At the PBE level, a neutral Ga_i center in 2H-AgGaO2 (32-atom cell) shows a largest atomic shift in the host crystal of 1.410 Å.

At the PBE level, a neutral H_i center in orthorhombic Li2AgAlN2 (space group Pmn2_1, no. 31) (24-atom cell) shows a largest atomic shift in the host crystal of 0.507 Å.

At the PBEsol level, a neutral C-on-Si antisite (next to 2 C) in Si4C3Ge (space group P-4m2) (32-atom cell) shows a largest atomic shift in the host crystal of 0.494 Å.

According to r2SCAN, a neutral He_i center in tetragonal InGa4N5 (space group I-4, no. 82) (30-atom cell) has a largest atomic shift in the host crystal of 0.046 Å.

At the PBEsol level, a neutral H_i center in rhombohedral ScAl (space group R-3m, no. 166) (under +4.5% of biaxial strain in the (111) plane, 32-atom cell) shows a largest atomic shift in the host crystal of 0.340 Å.

According to PBEsol, a neutral Cu_i center in trigonal SiGe (space group P3m1, no. 156) (32-atom cell) has a largest atomic shift in the host crystal of 0.152 Å.

At the PBEsol level, a neutral N_i center in rhombohedral Ga2NP (space group R3m, no. 160) (28-atom cell) shows a largest atomic shift in the host crystal of 0.686 Å.

At the PBE level, a neutral F_i center in rock-salt PbSe (space group Fm-3m, no. 225) (32-atom cell) shows a largest atomic shift in the host crystal of 0.276 Å.

At the PBEsol level, a neutral O_i center in galena (PbS) (32-atom cell) shows a largest atomic shift in the host crystal of 0.502 Å.

According to LDA, a neutral Li interstitial in GeSi7 (space group R3m) (under +1% of biaxial strain in the (0001) plane ({111} on the underlying cubic axes), 32-atom cell) has a largest atomic shift in the host crystal of 0.094 Å.

According to r2SCAN, a neutral Xe_i center in monoclinic Sn3Si3N8 (space group Pm, no. 6) (28-atom cell) has a largest atomic shift in the host crystal of 0.394 Å.

At the PBEsol level, a neutral Cu_i center in orthorhombic ZnGeCSe (space group I2_12_12_1, no. 24) (32-atom cell) shows a largest atomic shift in the host crystal of 0.131 Å.